Computed values

Crystal & Space group & System & Functional & Remark & ΔE$_{sub}$ [eV] \\
\hline
PtTiSr$_2$O$_6$ & I4/m & Bi$_\text{Pt}$, 1 out of 4 & r²SCAN+D3(BJ) & - & 0.05 \\
SiSb4Te7 & P-3m1 & In substituting for Si, 1 in 4 & hybrid DFT (HSE06) & doubtful: it includes the strain energy of another functional's geometry & -0.94 \\
TiTaCr4 & F-43m & Sc substituting for Ti, 1 in 4 & hybrid DFT (HSE06) & - & 0.83 \\
stannite Cu2HgSnSe4 & I-42m & Cd substituting for Cu, 1 in 8 & PET-OMAD-S (machine-learned potential) & - & -0.34 \\